Computed values

AuB2Nb2 (Cmmm, No. 65) / HSE / density of electronic states g(E) within roughly 0.2 eV on either side of the Fermi level: 0.239 states/eV per atom
AlGa4N4Sb (R3m, No. 160) / TPSS / density of electronic states g(E) within roughly 0.2 eV on either side of the Fermi level: 0.115 states/eV per atom
Cr3Si-type Nb3Rh, (001) in-plane biaxial strain of +1.5% / HSE12+SOC / density of electronic states g(E) within roughly 0.2 eV on either side of the Fermi level: 0.336 states/eV per atom / E_strained − E_unstrained: 11.17 meV per atom / avg. in-plane stress (+ = tension): 6.915 GPa
AgMo2Pt (Pmm2, No. 25) / LDA / density of electronic states g(E) within roughly 0.2 eV on either side of the Fermi level: 0.578 states/eV per atom / average electron speed at the Fermi level: 3.860 10⁵ m/s